DFT results

## Hf2TiC3 (P2/m)
DFT (LDA) results
D(E) averaged from about 0.4 eV below to about 0.4 eV above EF: 0.152 states/eV per atom

## AlZr2AsTe2 (P-4m2), Pb replacing Al, 1 in 4
DFT-PBE results
D(E) averaged from about 0.4 eV below to about 0.4 eV above EF: 0.296 states/eV per atom

## Cu3MgS2Se2 (P3m1), Ga replacing Mg, 1 in 4
DFT-r2SCAN results
D(E) averaged from about 0.4 eV below to about 0.4 eV above EF: 0.568 states/eV per atom

## Ir3RuO8 (C2/m)
DFT-PBE results
D(E) averaged from about 0.4 eV below to about 0.4 eV above EF: 0.483 states/eV per atom

## MoWNb2S8 (Pmm2)
r2SCAN+rVV10 results
D(E) averaged from about 0.4 eV below to about 0.4 eV above EF: 0.462 states/eV per atom

## SiSn (P1), Al substituting for Si (site 4 of 4), 1 in 16
DFT-PBE results
D(E) averaged from about 0.4 eV below to about 0.4 eV above EF: 0.123 states/eV per atom

## Ru2Si (Pnma)
optB86b-vdW results
D(E) averaged from about 0.4 eV below to about 0.4 eV above EF: 0.774 states/eV per atom

## purple plague (Al2Au) (Fm-3m), Zn replacing Au, 1 in 16
r2SCAN+D3(BJ) results
remark: doubtful
D(E) averaged from about 0.4 eV below to about 0.4 eV above EF: 0.307 states/eV per atom